tetragonal Cu₂O₈Sr₅ (space group I4/mmm, tetragonal); r2SCAN meta-GGA; lattice parameter a: 8.068 Å; c lattice constant: 6.519 Å
hexagonal OSc₃ (space group P6₃22, hexagonal), neutral Sc vacancy, 24-atom supercell, O-rich conditions; r2SCAN meta-GGA; energy of formation: 0.04 eV
monoclinic Cd₃S₂Se₃TeZn₃ (space group Pm, monoclinic); r2SCAN meta-GGA; electron effective mass: 0.12 m_e
orthorhombic GaPt₂Sc₂ (space group Immm, orthorhombic); HSE06 hybrid DFT; calculated band gap Eg: 0.00 eV
monoclinic CrF₈Sc₂ (space group C2/m, monoclinic), (110) face, film thickness 15.3 Å; HSE06 hybrid DFT; calculated band gap Eg: 3.70 eV
monoclinic S₁₀Sn₃V₂ (space group C2/m, monoclinic), two-dimensional structure, thickness 1 layer; HSE06+D3(BJ) (remark: doubtful: the cells may be in different spin or electronic states, so their differences needn't come from the stated change); calculated band gap Eg: 0.45 eV
trigonal AgCl₃Mg (space group P3̄1m, trigonal), (101̄0) face, film thickness 17.0 Å; r2SCAN meta-GGA; ionization potential (IP): 7.51 eV
gamma′-AlPt₃, Al-site Na, 1 of 8 replaced; r2SCAN meta-GGA; N(E) within ~0.4 eV of EF: 0.621 states/eV per atom
NaBeP (space group P63/mmc), neutral Na-on-Be antisite, 54-atom cell, from the pure elements; r2SCAN meta-GGA; energy of formation: 2.58 eV
tetragonal Al₂As₃Ga₄P₃ (space group P4̄m2, tetragonal), P-site Se (next to 4 Ga), with 8.33% selenium; HSE06 hybrid DFT; calculated maximum gap around the Fermi energy: 1.807 eV; calculated HOMO-LUMO gap: 0.000 eV
C15 Co₂Nb (space group Fd3̄m, cubic), Co-site Rh, 1 of 16 replaced; r2SCAN meta-GGA; N(E) within ~0.4 eV of EF: 1.423 states/eV per atom
KHSeO3 (space group P-1), (110) surface, 10.0 Å film; r2SCAN meta-GGA; E_vac − E_CBM: 2.03 eV